Calculated properties

At the DFT-r2SCAN level, ScMg3 (space group I-43m) shows a net spin moment of 0.00 μ_B/atom.

At the r2SCAN+rVV10 level, In₇Te₈I₅ (space group P1) shows a net spin moment of 0.00 μ_B/atom.

According to DFT-r2SCAN, Ac₂ScAlO₆ (space group R-3) has a net spin moment of 0.00 μ_B/atom.

According to r2SCANh, Al₂SnO₄ (space group Ama2) has a net spin moment of 0.00 μ_B/atom.